sapphire (Al2O3), Y_Al-La_Al, charge +1, spin 1/2, about C1 symmetry, nucleus: Al with 6 O at 1.79 to 2.01 Å, 1.97 Å from the atom with the most spin | HSE06 hybrid DFT | aluminum-27 nuclear quadrupole coupling eQV_zz/h 4.30 MHz | nuclear quadrupole coupling asymmetry η 0.63 | local spin population from Voronoi analysis -0.008 electrons | s-projected spin magnetization within the atom's PAW sphere -0.002 electrons | Np↑ − Np↓ in the atom's PAW sphere -0.003 electrons | d-orbital spin population in the atom's PAW sphere -0.002 electrons
wurtzite AlN (P63mc), C on N's site next to Ge on Al's site, charge -1, spin 1/2, about Cs symmetry, nucleus: Al with 4 N at 1.88 to 1.90 Å, 5.23 Å from the atom with the most spin, mean of 2 alike | r2SCAN on HSE06 geometries (remark: this charge is never the stable one) | aluminum-27 nuclear quadrupole coupling eQV_zz/h 1.90 MHz | local spin population from Voronoi analysis 0.003 electrons